With r²SCAN+rVV10, we obtain for a surface Ti atom (bonded to 5 O; 4.5 Å below the adsorbate-free surface's top heavy atom) beside reacted XeF2 (split into Xe (with no bond to the surface) and 2 × F (on Ti)) on bare anatase TiO2(101) (coverage 0.86 per nm²) (remark: other products may be lower) a minimum bond distance r_min(Ti–O) of 1.77 angstrom and a length of the longest titanium–oxygen bond of 1.97 angstrom.